DFT results

* TiSi2(111) (Strukturbericht C54, Si termination) with Ni on one top-plane Si site, axes a < b < c: rev-vdW-DF2 (remark: this method missed its lab check on pure metals; the clean surface is partly reconstructed) substitutional incorporation energy of Ni from its ferromagnetic elemental solid, with the displaced Si placed in solid Si 0.84 eV, segregation energy E_seg with respect to the same type of site at a depth of 4.4 Å (negative if this site is favoured) 0.16 eV
* rutile TiO2 [P42/mnm], Ga on Ti's site, charge 0, spin 1/2, about C1 symmetry, nucleus: Ti with 6 O at 1.81 to 2.14 Å, 2.14 Å from the atom with the most spin: PBEsol on HSE06 geometries ⁴⁷Ti isotropic hyperfine coupling constant 1.84 MHz, titanium-47 axial hyperfine parameter b, defined by A∥ = a + 2b -0.12 MHz, CQ(⁴⁷Ti) -21.2 MHz, net unpaired spin inside the atomic Voronoi polyhedron -0.015 electrons